Simulation summary

According to r2SCAN with spin–orbit coupling, mobile electrons in Li2IrIn in F-43m, No. 216 (remark: The undoped crystal's own electrons and holes change the coefficient by 10 μV/K or more up to 10²¹ per cm³ at 300 K, up to 10²¹ at 600 K and up to 10²¹ at 900 K, and the second set's often at heavier doping and lower temperature too. Those values hang on the overlap, and on giving electrons and holes the same relaxation time. HSE06 gives these bands no gap) has a Seebeck coefficient at 900 K and a carrier concentration of 1e+18 cm⁻³ of -15 μV K⁻¹, a Seebeck coefficient at 900 K and a carrier concentration of 1e+19 cm⁻³ of -15 μV K⁻¹, a Seebeck coefficient at 900 K and a carrier concentration of 1e+20 cm⁻³ of -15 μV K⁻¹ and a Seebeck coefficient at 900 K and a carrier concentration of 1e+21 cm⁻³ of -14 μV K⁻¹.
According to HSE06 with spin–orbit coupling, holes in Ca2Ta2O7 in C2/m has a Seebeck coefficient at 900 K and a carrier concentration of 1e+18 cm⁻³ of 860 μV K⁻¹, a Seebeck coefficient at 900 K and a carrier concentration of 1e+19 cm⁻³ of 662 μV K⁻¹, a Seebeck coefficient at 900 K and a carrier concentration of 1e+20 cm⁻³ of 464 μV K⁻¹ and a Seebeck coefficient at 900 K and a carrier concentration of 1e+21 cm⁻³ of 271 μV K⁻¹.
According to HSE06 with spin–orbit coupling, positive charge carriers (holes) in ZnAlPSe in R3m, No. 160 has a Seebeck coefficient at 900 K and a carrier concentration of 1e+18 cm⁻³ of 703 μV K⁻¹, a Seebeck coefficient at 900 K and a carrier concentration of 1e+19 cm⁻³ of 506 μV K⁻¹, a Seebeck coefficient at 900 K and a carrier concentration of 1e+20 cm⁻³ of 313 μV K⁻¹ and a Seebeck coefficient at 900 K and a carrier concentration of 1e+21 cm⁻³ of 147 μV K⁻¹.
According to HSE06 with spin–orbit coupling, holes in YAg3Se3 in R-3 has a Seebeck coefficient at 900 K and a carrier concentration of 1e+18 cm⁻³ of 694 μV K⁻¹, a Seebeck coefficient at 900 K and a carrier concentration of 1e+19 cm⁻³ of 496 μV K⁻¹, a Seebeck coefficient at 900 K and a carrier concentration of 1e+20 cm⁻³ of 301 μV K⁻¹ and a Seebeck coefficient at 900 K and a carrier concentration of 1e+21 cm⁻³ of 120 μV K⁻¹.
At the HSE06 with spin–orbit coupling level, mobile electrons in thallium hexachloroplatinate in Fm-3m, No. 225 shows a Seebeck coefficient at 900 K and a carrier concentration of 1e+18 cm⁻³ of -671 μV K⁻¹, a Seebeck coefficient at 900 K and a carrier concentration of 1e+19 cm⁻³ of -473 μV K⁻¹, a Seebeck coefficient at 900 K and a carrier concentration of 1e+20 cm⁻³ of -278 μV K⁻¹ and a Seebeck coefficient at 900 K and a carrier concentration of 1e+21 cm⁻³ of -104 μV K⁻¹.
According to r2SCAN with spin–orbit coupling, electrons in PtTi3S8 in R-3m (remark: The undoped crystal's own electrons and holes change the coefficient by 10 μV/K or more up to 10¹⁸ per cm³ at 300 K, up to 10¹⁹ at 600 K and up to 10²⁰ at 900 K, and the second set's often at heavier doping and lower temperature too. Those values, of which some even have their sign reversed, hang on the gap, and on giving electrons and holes the same relaxation time. r2SCAN usually makes a gap too narrow. HSE06 gives these bands a gap of 0.74 eV) has a Seebeck coefficient at 900 K and a carrier concentration of 1e+18 cm⁻³ of 59 μV K⁻¹, a Seebeck coefficient at 900 K and a carrier concentration of 1e+19 cm⁻³ of 18 μV K⁻¹, a Seebeck coefficient at 900 K and a carrier concentration of 1e+20 cm⁻³ of -237 μV K⁻¹ and a Seebeck coefficient at 900 K and a carrier concentration of 1e+21 cm⁻³ of -187 μV K⁻¹.
At the HSE06 with spin–orbit coupling level, electrons in Al2GeO4 in Ama2 shows a Seebeck coefficient at 900 K and a carrier concentration of 1e+18 cm⁻³ of -716 μV K⁻¹, a Seebeck coefficient at 900 K and a carrier concentration of 1e+19 cm⁻³ of -518 μV K⁻¹, a Seebeck coefficient at 900 K and a carrier concentration of 1e+20 cm⁻³ of -324 μV K⁻¹ and a Seebeck coefficient at 900 K and a carrier concentration of 1e+21 cm⁻³ of -145 μV K⁻¹.
According to r2SCAN with spin–orbit coupling, mobile electrons in potassium diuranate in P2_1/c, No. 14 has a Seebeck coefficient at 900 K and a carrier concentration of 1e+18 cm⁻³ of -722 μV K⁻¹, a Seebeck coefficient at 900 K and a carrier concentration of 1e+19 cm⁻³ of -526 μV K⁻¹, a Seebeck coefficient at 900 K and a carrier concentration of 1e+20 cm⁻³ of -328 μV K⁻¹ and a Seebeck coefficient at 900 K and a carrier concentration of 1e+21 cm⁻³ of -135 μV K⁻¹.
At the HSE06 with spin–orbit coupling level, positive charge carriers (holes) in θ-alumina shows a Seebeck coefficient at 900 K and a carrier concentration of 1e+18 cm⁻³ of 787 μV K⁻¹, a Seebeck coefficient at 900 K and a carrier concentration of 1e+19 cm⁻³ of 588 μV K⁻¹, a Seebeck coefficient at 900 K and a carrier concentration of 1e+20 cm⁻³ of 390 μV K⁻¹ and a Seebeck coefficient at 900 K and a carrier concentration of 1e+21 cm⁻³ of 196 μV K⁻¹.
According to r2SCAN with spin–orbit coupling, mobile electrons in Li2CuAs in P6_3/mmc, No. 194 (remark: The undoped crystal's own electrons and holes change the coefficient by 10 μV/K or more up to 10²⁰ per cm³ at 300 K, up to 10²⁰ at 600 K and up to 10²¹ at 900 K, and the second set's often at heavier doping and lower temperature too. Those values, of which some even have their sign reversed, hang on the overlap, and on giving electrons and holes the same relaxation time. r2SCAN can close a real gap. HSE06 gives these bands no gap) has a Seebeck coefficient at 900 K and a carrier concentration of 1e+18 cm⁻³ of 39 μV K⁻¹, a Seebeck coefficient at 900 K and a carrier concentration of 1e+19 cm⁻³ of 39 μV K⁻¹, a Seebeck coefficient at 900 K and a carrier concentration of 1e+20 cm⁻³ of 37 μV K⁻¹ and a Seebeck coefficient at 900 K and a carrier concentration of 1e+21 cm⁻³ of -21 μV K⁻¹.
At the r2SCAN with spin–orbit coupling level, mobile electrons in ZrP2S6 in P4_2/m, No. 84 shows a Seebeck coefficient at 900 K and a carrier concentration of 1e+18 cm⁻³ of -648 μV K⁻¹, a Seebeck coefficient at 900 K and a carrier concentration of 1e+19 cm⁻³ of -450 μV K⁻¹, a Seebeck coefficient at 900 K and a carrier concentration of 1e+20 cm⁻³ of -261 μV K⁻¹ and a Seebeck coefficient at 900 K and a carrier concentration of 1e+21 cm⁻³ of -111 μV K⁻¹.
At the HSE06 with spin–orbit coupling level, mobile electrons in MgCdGe2P4 in I-4, No. 82 shows a Seebeck coefficient at 900 K and a carrier concentration of 1e+18 cm⁻³ of -699 μV K⁻¹, a Seebeck coefficient at 900 K and a carrier concentration of 1e+19 cm⁻³ of -501 μV K⁻¹, a Seebeck coefficient at 900 K and a carrier concentration of 1e+20 cm⁻³ of -308 μV K⁻¹ and a Seebeck coefficient at 900 K and a carrier concentration of 1e+21 cm⁻³ of -142 μV K⁻¹.